Co2HfSi2 (I4/mmm) / DFT-LDA / N(E) within ~0.4 eV of E_F 0.567 states/eV per atom
SrRhCoSi2 (I-4m2) / HSE06 hybrid DFT / N(E) within ~0.4 eV of E_F 0.237 states/eV per atom
In₂CuAu₃Sn₃ (P3m1), neutral antisite Au on the In sublattice (AuIn) (4-fold site), 36 atoms per supercell / DFT (PBEsol) / N(E) within ~0.4 eV of E_F 0.356 states/eV per atom
NiCu₇Zn₄ (P-1), neutral Zn vacancy (VZn) (site 2 of 2), 24 atoms per supercell / r2SCAN+rVV10 / N(E) within ~0.4 eV of E_F 0.339 states/eV per atom
CuAl₇ (P1), neutral C in an interstitial position (Cᵢ), 32 atoms per supercell / r2SCAN meta-GGA / N(E) within ~0.4 eV of E_F 0.344 states/eV per atom
Ba₃MgO (Pm-3m), Zn-on-Mg substitution (ZnMg), 1 out of 8 / r2SCAN meta-GGA / N(E) within ~0.4 eV of E_F 0.866 states/eV per atom
CoNi₃Ge₂Si₂ (Amm2), Pt-on-Co substitution (PtCo), 1 out of 4 / HSE06 hybrid DFT / N(E) within ~0.4 eV of E_F 0.135 states/eV per atom
Ga₄AlBN₄Bi₂ (Cm) / vdW-DF3-opt2 / N(E) within ~0.4 eV of E_F 0.220 states/eV per atom
Ca2Pt3Zn (R-3m), neutral Ca vacancy, 24-atom cell / vdW-DF3-opt2 / N(E) within ~0.4 eV of E_F 0.404 states/eV per atom
Ir₆Zn₅Ge (Cmmm), neutral Zn vacancy (VZn) (site 2 of 3), 36 atoms per supercell / HSE06 hybrid DFT / N(E) within ~0.4 eV of E_F 0.329 states/eV per atom
TaMo₄ (I4/mmm), Nb-on-Mo substitution (NbMo) (8-fold site), 1 out of 20 / r2SCAN meta-GGA (remark: doubtful: the average over energy may be far from the value at the Fermi level itself, and can even change the other way) / N(E) within ~0.4 eV of E_F 0.435 states/eV per atom
Ta₂Nb₁₀Sn₃As (Pmmm) / DFT (PBEsol) / N(E) within ~0.4 eV of E_F 0.993 states/eV per atom
Sc₂IrPd₃Si₄ (P-4m2), neutral Ir vacancy (VIr), 40 atoms per supercell / DFT (PBEsol) / N(E) within ~0.4 eV of E_F 0.460 states/eV per atom
CaTi₂O₄ (Cmcm) / HSE12 / N(E) within ~0.4 eV of E_F 0.013 states/eV per atom
SmCoIn₅ (P4/mmm) / BEEF-vdW (remark: not the ground state) / N(E) within ~0.4 eV of E_F 1.253 states/eV per atom / spin polarization near E_F 64.73 % / maximum spin magnetic moment on a single atom 5.476 μ_B
Sr2TiRuO6 (Fm-3m) / PBEsol+SOC / N(E) within ~0.4 eV of E_F 0.312 states/eV per atom / maximum spin magnetic moment on a single atom 1.272 μ_B / maximum absolute site-resolved orbital moment m_orb 0.020 μ_B
HfMnIr₂ (Pmmm), neutral antisite Hf on the Ir sublattice (HfIr) (site 2 of 2), 32 atoms per supercell / r2SCAN meta-GGA / N(E) within ~0.4 eV of E_F 0.417 states/eV per atom / total magnetic moment per cell 0.002 μ_B / maximum spin magnetic moment on a single atom 3.904 μ_B
Au₃Bi₅Sb (P31m), neutral Bi vacancy (VBi) (3-fold site), 27 atoms per supercell / HISS / N(E) within ~0.4 eV of E_F 0.380 states/eV per atom
titanium (P6/mmm), substitutional Nb (NbTi) (11-fold site), 1 out of 48 / vdW-DF2 / N(E) within ~0.4 eV of E_F 1.265 states/eV per atom
Fe₄Pt₃Ni₉ (Cmmm) / r2SCAN meta-GGA / N(E) within ~0.4 eV of E_F 0.618 states/eV per atom / spin polarization near E_F -58.99 % / maximum spin magnetic moment on a single atom 3.348 μ_B
Ta₃Mo (P-1), neutral Mo vacancy (VMo), 32 atoms per supercell / r2SCAN meta-GGA / N(E) within ~0.4 eV of E_F 1.028 states/eV per atom
ScRu2As2 (Fmmm) / M11-L / N(E) within ~0.4 eV of E_F 0.467 states/eV per atom
NbW₃Se₆Te₂ (P3m1) / HSE12s / N(E) within ~0.4 eV of E_F 0.208 states/eV per atom
TaSiTe (P4/nmm), I-on-Te substitution (ITe), 1 out of 8 / rVV10 / N(E) within ~0.4 eV of E_F 0.475 states/eV per atom